At the optB88-vdW//ωB97M-V level, the gas-phase reaction SiH2Br2 → SiHBr + HBr (remark: the same calculation in ωB97M-V missed its lab check on main-group barriers; the saddle lies below the separated products) shows a transition-state enthalpy relative to reactants at 298 K, one step of 228.5 kJ mol⁻¹.

At the ωB97M-V//ωB97X-D3(BJ) level, the gas-phase abstraction Ir(EtCp)(cod) + OH → Ir(cyclo[C(CHCH3)CHCHCHCH])(cod) + H2O (cod: 1,5-cyclooctadiene) (remark: this method missed its lab check on activation energies) shows a doublet TS enthalpy relative to isolated reactants (T = 298 K) of -17.4 kJ mol⁻¹.

At the ωB97M-V//ωB97X-D3(BJ) level, the gas-phase protolysis Ru(EtCp)(dmpd) + CH3OH → Ru(CH3O)(EtCp) + Hdmpd (Hdmpd: 2,4-dimethyl-1,3-pentadiene, dmpd: 2,4-dimethylpentadienyl) (remark: this method missed its lab check on activation energies; the saddle lies below the separated products) shows an enthalpy of the singlet transition state relative to the separated reactants at 298 K of 84.4 kJ mol⁻¹.

At the ωB97M-V//PBE0-D3(BJ) level, the gas-phase reaction BiH2(iPr) → BiH + C3H8 (remark: not checked against measurements; the products need a change of spin) shows a HTS − H_reactants at 298 K, single step of 144.6 kJ mol⁻¹, a single-step Gibbs free energy barrier at 298 K and 1 bar of 144 kJ mol⁻¹, a single-step Gibbs free energy barrier at 500 K and 1 bar of 144 kJ mol⁻¹ and a single-step Gibbs free energy barrier at 700 K and 1 bar of 144 kJ mol⁻¹.

According to PBE0-D3(BJ)//ωB97X-D3(BJ), TaF5 + (CH3)2NNH2 → Ta(CH3N(CH3)NH)F4 + HF (protonolysis, gas phase) (remark: the same calculation in ωB97M-V missed its lab check on activation energies; the saddle lies below the separated products) has an enthalpy of the singlet transition state relative to the separated reactants at 298 K of -4.7 kJ mol⁻¹.

According to PBE0-D3(BJ)//ωB97X-D3(BJ), the gas-phase formation of MoO2(SiH3)Cl and HCl from MoO2Cl2 and SiH4 by silylation (remark: not checked against measurements) has an enthalpy of the singlet transition state relative to the separated reactants at 298 K of 145.5 kJ mol⁻¹.

At the PBE0-D3(BJ) level, the gas-phase reaction Zn(NEt2)2 + H2S → Zn(NEt2)(SH) + HNEt2 (remark: not checked against measurements; the reactants first form a complex; the barrier from the reactants' complex may be much higher) shows a HTS − ΣH(separated reactants) at 298 K, one step of -15.3 kJ mol⁻¹ and a single-step activation entropy from isolated reactants at T = 298 K, p = 1 bar of -149 J/(mol K).

At the PBE0-D3(BJ)//ωB97X-D3(BJ) level, Ga(C2H5)3 + HCOOH → Ga(C2H5)2(HCOO) + C2H6 (gas-phase protonolysis) (remark: the same calculation in ωB97M-V missed its lab check on activation energies) shows an enthalpy of the singlet transition state relative to the separated reactants at 298 K of -41.6 kJ mol⁻¹.

According to PW6B95-D3(BJ)//ωB97X-D3(BJ), the gas-phase reaction Ru(tmm)(CO)2 + HOSiH2OSiH2OH → RuH(OSiH2OSiH2OH)(tmm)(CO)2 (second reactant: a molecular model of a pair of neighbouring silanols; surface modeled: silica; tmm: trimethylenemethane) (remark: not checked against measurements; a proton relay through the neighboring OH wasn't searched, and can be far lower) has a transition-state enthalpy relative to the separated reactants at 298 K for the triplet pathway of 231.6 kJ mol⁻¹.

According to ωB97M-V//PBE0-D3(BJ), the gas-phase reaction cyclo[CH(SiI3)CHCHCHCH] → cyclo[CHCHCHCHCHI] + SiI2 (remark: this method missed its lab check on main-group barriers; the saddle lies below the separated products) has a transition-state enthalpy relative to reactants at 298 K, one step of 262.8 kJ mol⁻¹.

At the CCSD(T)//ωB97M-V level, the gas-phase reaction Ti(nPr)4 → TiH(nPr)3 + propene (remark: not checked against measurements; the saddle lies below the separated products) shows a HTS − H_reactants at 298 K, single step of 106.9 kJ mol⁻¹.

At the r²SCAN-D4//PBE0-D3(BJ) level, the gas-phase reaction SiH3I → SiH2 + HI (remark: not checked against measurements; the saddle lies below the separated products) shows a HTS − H_reactants at 298 K, single step of 287.9 kJ mol⁻¹.

At the CCSD(T)//PBE0-D3(BJ) level, the gas-phase reaction PH2(NEtMe) → PH2(NHMe) + C2H4 (remark: not checked against measurements) shows a HTS − H_reactants at 298 K, single step of 285.2 kJ mol⁻¹.

At the PBE0-D3(BJ) level, the gas-phase reaction TiCl4 + H2 → TiHCl3 + HCl (remark: not checked against measurements; the saddle lies below the separated products) shows a HTS − ΣH(separated reactants) at 298 K, one step of 162.6 kJ mol⁻¹ and a single-step activation entropy from isolated reactants at T = 298 K, p = 1 bar of -95 J/(mol K).

At the PW6B95-D3(BJ)//ωB97X-D3(BJ) level, the gas-phase protolysis Ni(CH2CHCH2)Cp + HCOOH → Ni(HCOO)Cp + CH3CHCH2 (remark: the same calculation in ωB97M-V missed its lab check on activation energies) shows a transition-state enthalpy relative to the separated reactants at 298 K for the triplet pathway of 32.6 kJ mol⁻¹.

According to ωB97M-V//ωB97X-D3(BJ), the bimolecular gas-phase abstraction step CH3 + MoOCl3 → CH3Cl + MoOCl2 (remark: this method missed its lab check on activation energies) has a transition-state enthalpy relative to the separated reactants at 298 K for the triplet pathway of 30.3 kJ mol⁻¹.

At the r²SCAN+rVV10//PBE0-D3(BJ) level, the gas-phase reaction Ni(CH2CHCH2)2 → Ni + CH2CHCH2CH2CHCH2 (remark: the same calculation in ωB97M-V missed its lab check on main-group barriers; the saddle lies below the separated products; the products need a change of spin) shows a transition-state enthalpy relative to reactants at 298 K, one step of 131.3 kJ mol⁻¹.

At the r²SCAN-D4//PBE0-D3(BJ) level, the gas-phase reaction Zn(OEt)2 + H2S → Zn(OEt)(SH) + EtOH (remark: not checked against measurements; the reactants first form a complex; the barrier from the reactants' complex may be much higher) shows a HTS − ΣH(separated reactants) at 298 K, one step of -30.6 kJ mol⁻¹.

According to r²SCAN-D4//PBE0-D3(BJ), the gas-phase reaction Ir(MeCp)(C2H4)2 + NH3 → Ir(NH2)(C2H4)2 + MeCpH (remark: not checked against measurements; the saddle lies below the separated products; the barrier from the reactants' complex may be much higher) has a HTS − ΣH(separated reactants) at 298 K, one step of 125.6 kJ mol⁻¹.

At the CCSD(T)//PBE0-D3(BJ) level, the gas-phase reaction InH2(SiH3) → InH + SiH4 (remark: not checked against measurements) shows a HTS − H_reactants at 298 K, single step of 135.9 kJ mol⁻¹.

At the CCSD(T)//PBE0-D3(BJ) level, the gas-phase reaction AlCl2(NHiPr) → AlHCl2 + HN=CMe2 (remark: not checked against measurements; the saddle lies below the separated products) shows a HTS − H_reactants at 298 K, single step of 134.8 kJ mol⁻¹.

At the ωB97M(2)//PBE0-D3(BJ) level, the gas-phase reaction SiCl3(NiPr2) → SiCl3(NHiPr) + propene (remark: not checked against measurements) shows a HTS − H_reactants at 298 K, single step of 286.1 kJ mol⁻¹.

At the r²SCAN-D4//ωB97X-D3(BJ) level, the gas-phase ligand-exchange reaction Co(CH2CHCH2)(CO)3 + Zn(C2H5)2 → Co(C2H5)(CO)3 + Zn(CH2CHCH2)(C2H5) (remark: not checked against measurements; the saddle lies below the separated products) shows an enthalpy of the singlet transition state relative to the separated reactants at 298 K of 48.8 kJ mol⁻¹.

According to PW6B95-D3(BJ)//ωB97X-D3(BJ) (ωB97X-V for some structures), the gas-phase reaction MoO2Br2 + Si(NH2)4 → MoO(OSi(NH2)3)(NH2)Br2 (second reactant: a molecular model of an amino group; surface modeled: silicon nitride) (remark: not checked against measurements; another of the model's groups binds in the highest saddle, which may lie too low) has an enthalpy of the singlet transition state relative to the separated reactants at 298 K of -21.2 kJ mol⁻¹.